gallium zinc oxide (amorphous, 1 Ga per 5 Zn), O atom (bonded to 4 Zn; 3.39 Å from the defect) at an O vacancy holding one H (charge +1; as H on metal; the missing O was bonded to 1 Ga and 2 Zn; nearest metals Ga at 1.7 Å, Zn at 1.9 Å, Zn at 2.1 Å, Ga at 3.2 Å and Zn at 3.2 Å)
functional: r²SCAN
remark: not checked against measurements; a learned potential made the glass; without the cell's charged background, about 0.2 eV higher per unit of positive charge; with the core hole its sign may differ
initial-state O 1s binding energy relative to the average for oxygen in the defect-free film: -0.38 eV
O 1s BE shift (initial state only, same atom, defective minus pristine): 0.19 eV